Computed values

formula & system & theory & remark & desorption energy of the gaseous product [eV] \\
\hline
α-cristobalite SiO2(101) with 4.9 single silanols per nm² & reaction O-Ga(NMe2)2* + H → O-Ga(NMe2)(NMeCH2)* + H2 (hydrogen abstraction by a radical; following O-H* + Ga(NMe2)3 → O-Ga(NMe2)2* + HNMe2; the grafted Ga is bonded to one O and one OH of the surface), 1.63 nm² cell & r2SCAN+rVV10 & not checked against measurements; includes a rearrangement after desorption & -0.09 \\